{"compound": "Ni impurity at the Σ7 (321)[-111] symmetric tilt grain boundary of face-centered cubic Rh", "system": "solute at its minimum-energy site, area per solute 0.81 nm²", "method": "r²SCAN", "r_min(Ni–Rh) measured from the solute [angstrom]": 2.41, "q_Bader of the Ni solute [e]": 0.17, "Hirshfeld magnetic moment on the Ni solute atom [μB]": 0.60, "nickel solute atomic volume from Voronoi analysis [Å³]": 13.2}